Calculated properties

Formula, System, Functional, Result
the reactant complex of the gas-phase ligand exchange NiHCl + AlH3 → NiH2 + AlH2Cl, triplet, ωB97X-D3(BJ), Al-Cl distance (bond that the reaction forms) 4.58 Å; Al-Cl Mayer bond order (bond that the reaction forms) 0.03
first-order saddle point on the gas-phase protolysis pathway from AlCl2F + HF to AlClF2 + HCl, singlet pathway, ωB97X-D3(BJ), Al-Cl distance (breaking bond) 2.29 Å; Al-Cl Mayer bond order (breaking bond) 0.70; H-F distance (breaking bond) 1.24 Å; H-F Mayer bond order (breaking bond) 0.34; Al-F distance (forming bond) 1.78 Å; Al-F Mayer bond order (forming bond) 0.72
product-side complex on the gas-phase ligand-exchange pathway from WH(O)Cl3 + AlH3 to WH2(O)Cl2 + AlH2Cl, S = 0, ωB97X-V, Al-Cl distance (bond that the reaction forms) 2.29 Å; Al-Cl Mayer bond order (bond that the reaction forms) 0.67
metathesis reaction Al(C2H5)2Cl + Zn(C2H5)2 → Al(C2H5)3 + Zn(C2H5)Cl in the gas phase, -, ωB97X-D3(BJ), Al-Cl distance (reacting bond in the first reactant) 2.11 Å; Al-Cl Mayer bond order (reacting bond in the first reactant) 1.14; Hirshfeld charge on the Al in the first reactant 0.56 e; Zn-C distance (reacting bond in the second reactant) 1.96 Å; Zn-C Mayer bond order (reacting bond in the second reactant) 0.97; Hirshfeld charge on the Zn in the second reactant 0.48 e
the transition state of the gas-phase ligand exchange WH(O)2Cl + AlH3 → WH2(O)2 + AlH2Cl, "singlet path, step 2 of 2", ωB97X-D3(BJ), Al-Cl distance (bond that the reaction forms) 4.36 Å; Al-Cl Mayer bond order (bond that the reaction forms) 0.00
the gas-phase ligand exchange MnCp2 + AlCl3 → MnCpCl + AlCpCl2, -, ωB97X-D3(BJ), Al-Cl distance (reacting bond in the second reactant) 2.07 Å; Al-Cl Mayer bond order (reacting bond in the second reactant) 1.27; Hirshfeld charge on the Al in the second reactant 0.54 e
the product complex of the gas-phase ligand exchange RuCl2(CO)3 + Al(CH3)3 → Ru(CH3)Cl(CO)3 + Al(CH3)2Cl, singlet, ωB97X-D3(BJ), Al-Cl distance (bond that the reaction forms) 2.28 Å; Al-Cl Mayer bond order (bond that the reaction forms) 0.64
the product complex of the gas-phase ligand exchange SnCl2 + AlH(CH3)2 → SnHCl + Al(CH3)2Cl, singlet, ωB97X-D3(BJ), Al-Cl distance (bond that the reaction forms) 2.30 Å; Al-Cl Mayer bond order (bond that the reaction forms) 0.62